VBa₂CsCl₈ in P2/m | r²SCAN+U+rVV10 | calculated bandgap energy: 1.50 eV
C₁₄H₁₀O₂N₂Br₂ in P1̄ | r²SCAN+rVV10 | calculated bandgap energy: 1.90 eV
Li4PmHo3Se8 in R-3m | hybrid DFT (HSE06) (remark: 4f levels left out) | calculated bandgap energy: 2.31 eV
PdLa₃O₆ in R3̄ | hybrid DFT (HSE06) | calculated bandgap energy: 2.71 eV